First-principles data

| Formula | Space group | Case | Functional | Remark | Result |
|---|---|---|---|---|---|
| interstitial Ti inside the layer in free-standing monolayer 2H-MoS2 | - | - | r2SCAN+rVV10 | such values missed their lab check | (-/2-) defect level above the top of the valence band 2.30 eV; (-/2-) defect level below the bottom of the conduction band -0.54 eV; position of the -1/-2 defect transition level relative to E_vac -3.86 eV |
| hydroxylated (-111) face of monoclinic-phase HfO2 bearing 2.3 terminal and 2.3 bridging OH groups per square nanometer | - | C atom (in C3H8HfN; bonded to 3 H and C) of the adsorbed product of the step O-H* + (O)2Hf(NEtMe)2* → (O)3Hf(NEtMe)* + HNEtMe (earlier: Hf(NEtMe)4 binds at O-H and loses NEtMe as HNEtMe, then the grafted group loses NEtMe as HNEtMe to another O-H), coverage 0.76 per nm² | HSE06 ΔSCF on r2SCAN+rVV10 geometries | its lab check passed, but had no case like this; the product may have lower forms | BE(C 1s) relative to E_vac of the surface prior to adsorption (single-line experimental calibration) 290.17 eV |
| 8-formula-unit perovskite CaTiO3 cell containing 1 Al and 1 Ta in place of Ti atoms | - | lowest arrangement found, stress-free, space group P-1, pseudocubic axes a ≤ b ≤ c | PBEsol on r2SCAN+rVV10 geometries | not checked against measurements | avg. Ca Born effective charge (BEC, aa component) 2.46 e; average Born effective charge of Ca along the b axis 2.48 e; mean Z*_cc(Ca) 2.48 e; avg. Ti Born effective charge (BEC, aa component) 6.68 e; average Born effective charge of Ti along the b axis 6.69 e; mean Z*_cc(Ti) 6.64 e |
| clean Mo(110) surface | - | reaction MoO2Cl2 → MoOCl2* + O* at a full inhibitor layer of butylphosphonic acid (bound by BuPO3H2 → PC4H10O3* + ½ H2; 5.9 per nm²), 1.54 nm² cell | rev-vdW-DF2//r2SCAN+rVV10 | not checked against measurements; a structure isn't fully relaxed; from a constrained structure, not a true saddle; its electronic state is in doubt; the inhibitors move aside, over an unknown barrier | E_TS relative to the separated reactants 4.82 eV; change in transition-state energy on inhibition, inhibited minus uninhibited, most favourable site on each surface 9.46 eV |
| alpha-quartz SiO2 | P3_221, No. 154 | P(Si) center, net spin 1 μB at charge 0 and 0 μB at charge -1, in a metastable form at charge -1 | HISS | one charge is never the lowest (negative U); such values missed their lab check | emission FWHM at 0 K for hole capture in charge state -1 0.79 eV |
| gas-phase dissociative electron attachment e⁻ + Si(allyl)Cl3 → Si(allyl)Cl2 + Cl⁻ | - | - | PBE0-D3(BJ)//ωB97X-D3(BJ) | not checked against measurements | E_th (thermochemical, 0 K) 1.14 eV |
| bixbyite Y2O3 | - | V(O) center, net spin 1 μB at charge +1 and 0 μB at charge 0 | DD-r2SCAN | - | ΔQ in the one-dimensional configuration coordinate diagram (+1/0) 1.72 amu^½ Å; largest atomic displacement between the +1 and 0 charge states 0.08 angstrom |
| the gas-phase ion-pair formation e⁻ + RuOI2 → RuOI⁺ + I⁻ + e⁻ | - | - | PBE0-D3(BJ)//ωB97X-D3(BJ) | not checked against measurements; a ground state's spin is unsure | E_th (thermochemical, 0 K) 8.41 eV |
| ZnSe | F-43m | Sc on Zn's site at the coherent twin boundary on (111), a rotation twin, charge +1 | r2SCAN | - | QTAIM charge of Sc in the site adjacent to the fault plane 1.78 e; nearest-neighbour distance of Sc at the site closest to the fault plane 2.564 angstrom; Q_Bader(Sc), far from the fault 1.78 e; Sc nearest-neighbour distance far from the fault plane 2.563 angstrom |
| zincblende SiC | - | Zn(Si) center | r2SCAN with HSE06 band edges | a further charge may be stable | max. stable charge state q 0.00 e; lowest stable defect charge state -2 e |
| on Co(0001), the step BHOC(CH3)(CHC(CH3)(O))(a) → acac(a) + BH(a) | - | acac: acetylacetonate | r2SCAN+rVV10//rev-vdW-DF2 | the same calculation in rev-vdW-DF2 missed its lab check | E_TS − E_IS, with the adsorbed reactant as initial state 1.11 eV |
| monoclinic (P21/c) ZrO2 with Sc on 6.25% of the cation sites and compensating vacancies on 1.56% of the O sites | - | stress-free, one quasi-random Zr30Sc2O63 cell | r2SCAN+rVV10 | - | density 5.678 g/cm³; effective frequency of the polar phonons 350 1/cm |
| gaseous TiMe2 | - | name: dimethyltitanium | B2GP-PLYP-D3(BJ)//ωB97X-D3(BJ) | not checked against measurements | first vertical ionization energy 6.86 eV; adiabatic IE 6.70 eV; vertical first electron affinity 0.35 eV; AEA 0.41 eV; negative-ion vertical detachment energy 0.40 eV |
| Si(111)-2×2 with adatoms, otherwise clean | - | reaction CH3* + H* → CH4(g) (recombinative desorption) at an adatom and the nearest rest atom (Si-CH3 and Ge-H), 1.54 nm² cell | r2SCAN+rVV10 | - | R(C-H) in the transition-state geometry, new bond 2.09 angstrom; R(Si-C) in the transition-state geometry, bond broken 3.97 angstrom; R(Ge-H) in the transition-state geometry, bond broken 1.56 angstrom; lower bound on the magnitude of the imaginary frequency at the transition state 111 1/cm |
| the gas-phase dissociation SiFBrI⁻ → SiBrI + F⁻ | - | - | ωB97M-V//ωB97X-D3(BJ) | not checked against measurements | ΔE_diss(0 K) 4.39 eV |
| isolated Sb atom on a suspended pristine 1T-TiS2 monolayer | - | - | rev-vdW-DF2 on r2SCAN+rVV10 geometries | the same calculation in r2SCAN+rVV10 missed its lab check | E_ads at the most favorable site, referenced to the isolated atom, positive for binding 1.89 eV; energy at the top of the pass-through barrier, relative to the atom far from the sheet 1.22 eV |
| amorphous InGaZnO4 | - | O atom (bonded to 2 In, 1 Ga and 1 Zn at 1.96 to 2.37 Å), defect-free, quenched sample 5 | LAK on r2SCAN geometries | such values missed their lab check; a learned potential made the glass | C_Q(¹⁷O) 2.66 MHz |
| α-AlF3 | - | Cr(i) center | DD-RSH-CAM | the guest may have taken a host atom's site | minimum Cr–F interatomic distance in charge state +5 1.73 angstrom; minimum Cr–F interatomic distance in charge state +3 1.82 angstrom; minimum Cr–F interatomic distance in charge state -1 2.06 angstrom |
| N impurity replacing O at the 180° DW on (100) in the polar o-phase (Pca2_1) of Hf0.5Zr0.5O2 | - | with the tetragonal pattern kept and the polar layers in register, cations ordered in planes that alternate along c, charge -1, defect at (0.25, 0.25, 0.25) of the non-polar parent's cell, 4-fold O site, one defect per 51 Å² of wall, wall moving with oxygen staying in its cation tetrahedron | LDA on r2SCAN+rVV10 geometries | not checked against measurements; the fixed cell favours places midway through a step; depends on the cell's width; uncorrected for its images' field, which can attract the wall | barrier to the wall stepping through the defect in the more favourable direction 0.350 eV; activation energy for the domain wall to step through the defect (harder direction) 0.354 eV; overall energy barrier for the domain wall to pass the defect, easier direction 0.405 eV; overall activation energy for the domain wall to cross the defect, harder direction 0.416 eV |
| amorphous indium gallium zinc oxide with an atomic ratio of In:Ga:Zn = 2:2:1 | - | Ga atom (bonded to 4 O; 3.60 Å from the defect) at interstitial H (charge -1; as H on metal; nearest metals Ga at 1.6 Å, In at 1.9 Å, Ga at 2.7 Å, Zn at 3.1 Å and Ga at 3.2 Å) | HSE06 on r2SCAN geometries | such values missed their lab check; a learned potential made the glass; usually not the lowest form at this charge | gallium-71 quadrupolar coupling C_Q 14.7 MHz |
| an isolated pair of neutral Ne and Cd atoms | - | lowest electronic state found, classical scattering by the repulsive part of the potential, Ne striking Cd at rest, by laboratory energy | scalar-relativistic r2SCAN | not checked against measurements | cross-section for nuclear stopping at an energy of 118 eV 105 eV Å²; cross-section for nuclear stopping at an energy of 354 eV 182 eV Å²; cross-section for nuclear stopping at an energy of 1180 eV 298 eV Å²; cross-section for nuclear stopping at an energy of 3539 eV 419 eV Å² |
| bare silicon (001) surface with a 2×1 reconstruction | - | band of the Si-Si stretch of SiH2 bonded to Si (one mode per cell) at the reacting site after the step Si2H6(g) → Si2H5* + H* (at the two atoms of one dimer (bare Si and bare Si)), 2.4 nm² cell | rev-vdW-DF2 | the product may have lower forms | harmonic vibrational frequency 394 1/cm |
| Sb on Te's site in free-standing monolayer 2H-MoTe2 | - | - | HSE06 | the spin is unsure; such sites, shapes and spins missed their lab check | overall spin moment when the charge is +1 2 μ_B |
| the reaction CH3CC* → CH3C* + C* on Si-terminated Mo3Si(110) | - | - | harmonic transition-state theory on r2SCAN+rVV10//rev-vdW-DF2 | the same calculation in rev-vdW-DF2 missed its lab check on barriers | log10 of the forward rate coefficient in s⁻¹ at 200 °C -4.1; log10 of the forward rate coefficient in s⁻¹ at 300 °C -1.0; log10 of the forward rate coefficient in s⁻¹ at 400 °C 1.2; common logarithm of the rate constant of the back reaction in s⁻¹ per site, at 300 °C and unit coverages 6.9 |
| gas-phase reaction between Zn(C2H5)2 and atomic H yielding Zn(CH3CH)(C2H5) and H2 by abstraction | - | - | ωB97M-V//ωB97X-D3(BJ) | this method missed its lab check on activation energies | enthalpy of the doublet transition state relative to the separated reactants at 298 K 20.7 kJ mol⁻¹ |
| one Y atom on defect-free freestanding single-layer InSe | - | - | rev-vdW-DF2 on r2SCAN+rVV10 geometries | not checked against measurements; a lower state that displaces an atom of the sheet isn't counted | penetration barrier through the sheet from the most stable site 2.08 eV |
| amorphous Ta2O5 surface with an OH density of 4.7 nm⁻² | - | reaction O-H* + MoO2Cl2 → O-MoO2Cl* + HCl at a full inhibitor layer of ethanol (bound by EtOH + OH* → C2H5O* + H2O; 4.7 per nm²), less one molecule per cell,, 1.27 nm² cell, gas at 10 Pa | transition-state theory on ωB97M-V//r2SCAN+rVV10 | not checked against measurements; from a constrained structure, not a true saddle; one patch of a glass that a learned potential made; the products lie above the transition state; the slab has a lower form; with estimated vibrations | log10[k(400 °C)/s⁻¹] for the adsorbed precursor state reacting 9.0 |
| amorphous In-Ga-Zn oxide (In:Ga:Zn = 1:3:2) | - | O atom (bonded to 2 Ga and 2 Zn; to 2 Ga and 1 Zn without the defect; 3.16 Å from the defect) at an O vacancy (charge +2; the missing O was bonded to 2 In and 1 Zn; nearest metals In at 2.2 Å, In at 2.5 Å, Zn at 2.7 Å, Ga at 3.4 Å and Ga at 3.5 Å) | r2SCAN | such values missed their lab check; a learned potential made the glass; includes a lasting rearrangement of the glass | C_Q(¹⁷O) 3.48 MHz; quadrupolar asymmetry 0.76 |
| AlCo | Pm-3m, No. 221 | V_Co–F complex, F next to 1 Co and 4 Al, including the vacancy's formation, F taken from HF with release of H2, removed Co referred to the pure element | r2SCAN | not checked against measurements; run without spin, though r2SCAN would give the crystal moments | dissolution energy neglecting zero-point vibrations 2.48 eV; ZPE-corrected solution energy 2.40 eV |
| C-alloyed polar Pca2₁ Hf0.5Zr0.5O2 with C on 3.12% of cation sites | - | stress-free, one quasi-random Zr16Hf15CO64 cell | LDA | - | ε_r^S (static, mean) 22.0; ε_11^S (static, a = long axis) 19.8; static dielectric constant along b at fixed strain 23.2; κ along the polar axis c (static, fixed strain) 23.0 |
| attack by the O atom of aqueous NH2OH on MoO3 (modeled by the MoO2(OH)-OMoO2OH cluster) with rupture of the Mo–O bond | - | 3 further explicit waters, etchant at 1 mol/L, a path on which the metal first binds the new group | PBE0-D3(BJ)/SMD//B3LYP-D4 | this method missed its lab check; in ωB97M-V/SMD it lies below a neighboring minimum, so is no barrier from that side; includes the metal's uptake of water; the metal may hold too few waters; forms with a further bridge, which can be much lower, were left out | ΔG‡ of the second TS (Mo–O scission with H transfer, 25 °C) measured from the separated reactants 4.3 kJ mol⁻¹ |
| wurtzite Al0.67Sc0.33N with Mg on 4.17% of the cation sites and O on 4.17% of the anion sites | - | stress-free, one quasi-random Al30Sc16Mg2N46O2 cell | HSE06 | - | clamped static relative permittivity perpendicular to the c axis 9.12; low-frequency dielectric constant for E ∥ c, clamped cell 13.64 |